First-principles data

formula & space group & case & functional & remark & result \\
\hline
triclinic Mo$_{2}$Sc$_{2}$BC$_{2}$ & P1 & - & r²SCAN & - & mean B–neighbor distance (2 nearest neighbors) 2.111 angstrom \\
2H-InAs & - & point defect $\mathrm{Ag_{In}}$, 1 in 18 & HSE & doubtful: it includes the strain energy of another functional's geometry & substitutional energy 2.54 eV \\
(110)-oriented tetragonal Hf-Ti-Mo-Cu compound HfTiMoCu surface & P4mm & 9.1 Å film & GGA-PBEsol & - & calculated band gap 0.00 eV \\
BaCuCrAs2 & I-4m2 & (100) surface, 4.1 Å film & HISS & - & ionisation energy 4.85 eV \\
tetragonal Zr-Mn-Pt compound ZrMnPt$_{2}$ & I4/mmm & neutral point defect $\mathrm{Pt_{Zr}}$, 32-atom cell, from the pure elements & PET-OMat-S (machine-learned potential) & - & E$_{form}$ 1.11 eV \\
tetragonal potassium palladium hydride (K$_{3}$PdH$_{5}$) & P4/mbm & point defect $\mathrm{Ba_{K}}$ (10-fold site), 1 in 12 & GGA-PBEsol & - & substitutional energy -0.31 eV \\
monoclinic scandium hafnium nitride (ScHf$_{5}$N$_{6}$) & C2/m & point defect $\mathrm{C_{N}}$ (site 1 of 2), 1 in 18 & r²SCAN & - & density of states within about 0.4 eV of the Fermi energy 0.270 states/eV per atom \\
(010)-oriented monoclinic La-Y-Ni-Zn compound LaY$_{2}$Ni$_{4}$Zn$_{2}$ surface & C2/m & 8.2 Å film & vdW-DF3-opt1 & - & electron work function 3.58 eV \\